Computed values

r²SCAN predicts that the (100) surface of Sc2SiSe (I41/amd) has a work function of 4.1 eV.